crystal & method & remark & result \\
\hline
non-crystalline B$_{0.53}$Y$_{0.23}$Si$_{0.19}$Al$_{0.05}$O$_{0.75}$N$_{0.56}$ & r2SCAN with HSE06's shift & a learned potential made the glass & theoretical Tauc gap 4.72 eV; index of refraction (n) for 633 nm light 1.841 \\
amorphous As22Sb5Se73 & r2SCAN with HSE06's shift & a learned potential made the glass & index of refraction (n) for 1550 nm light 2.887 \\
non-crystalline ZnO-SnO$_{2}$ (44 mol% SnO$_{2}$, balance ZnO) & r2SCAN with HSE06's shift & a learned potential made the glass & index of refraction (n) for 633 nm light 2.076 \\
a-Fe$_{75}$P$_{25}$ & r²SCAN & a learned potential made the glass & density 7.026 g/cc; average coordination number Z 12.1; average distance between bonded atoms 2.553 angstrom; formation energy -0.150 eV per atom \\
non-crystalline Te$_{85}$Ga$_{15}$ & a learned potential & - & density 5.556 g/cc; atomic density (N) 28.13 atoms/nm³; MCN 2.607 \\
non-crystalline B$_{0.2}$C$_{0.12}$N$_{0.18}$H$_{0.5}$ (density 1.810 g/cm³) & r2SCAN+rVV10 & a learned potential made the glass & Young's modulus E 111 GPa; average coordination number Z 3.60; average distance between bonded atoms 1.512 angstrom; formation energy -0.385 eV per atom; pressure 10 GPa \\
non-crystalline TiO$_{2}$-HfO$_{2}$-La$_{2}$O$_{3}$-TeO$_{2}$ (molar ratio 70.8:15.4:2.6:11.3) & r2SCAN+rVV10 & a learned potential made the glass & density 5.117 g/cc; Young's modulus E 112 GPa; mean coordination of the cations 5.67; average distance between bonded atoms 2.012 angstrom; formation energy -3.15 eV per atom \\
a-Fe$_{62}$B$_{18}$Co$_{15}$Si$_{5}$ & r²SCAN & a learned potential made the glass & density 7.349 g/cc; average coordination number Z 12.1; average distance between bonded atoms 2.461 angstrom; formation energy -0.0108 eV per atom \\
non-crystalline Ge$_{40}$S$_{50}$Te$_{10}$ & r2SCAN with HSE06's shift & a learned potential made the glass; this method failed a lab check: Tauc gap, between like materials & theoretical Tauc gap 1.29 eV \\
non-crystalline Ge$_{31}$S$_{31}$Si$_{19}$Te$_{19}$ & r2SCAN with HSE06's shift & a learned potential made the glass; this method failed a lab check: Tauc gap, between like materials & theoretical Tauc gap 0.970 eV \\
non-crystalline ZnO-SiO$_{2}$-WO$_{3}$-MgO (molar ratio 50:25:20:5) & r2SCAN with HSE06's shift & a learned potential made the glass & theoretical Tauc gap 4.45 eV; index of refraction (n) for 633 nm light 1.819 \\
non-crystalline Si$_{0.2}$C$_{0.23}$N$_{0.15}$H$_{0.42}$ (density 2.481 g/cm³) & r2SCAN+rVV10 & a learned potential made the glass & Young's modulus E 176 GPa; average coordination number Z 3.75; average distance between bonded atoms 1.747 angstrom; formation energy -0.270 eV per atom; pressure 13 GPa \\
non-crystalline ZnO-SiO$_{2}$-Ga$_{2}$O$_{3}$ (molar ratio 63.1:29.9:7) & r2SCAN with HSE06's shift & a learned potential made the glass & index of refraction (n) for 633 nm light 1.781 \\
non-crystalline HfO$_{2}$ & r2SCAN+rVV10 & a learned potential made the glass & density 9.479 g/cc; Young's modulus E 154 GPa; mean coordination of the cations 6.46; average distance between bonded atoms 2.105 angstrom; formation energy -3.72 eV per atom \\
non-crystalline Te$_{37}$S$_{33}$Ge$_{30}$ & r2SCAN+rVV10 & a learned potential made the glass & density 4.247 g/cc; Young's modulus E 20.6 GPa; average coordination number Z 2.62; average distance between bonded atoms 2.454 angstrom; formation energy -0.109 eV per atom \\
amorphous Al88Si12 oxide & r2SCAN with HSE06's shift & a learned potential made the glass & theoretical Tauc gap 5.70 eV; index of refraction (n) for 633 nm light 1.651 \\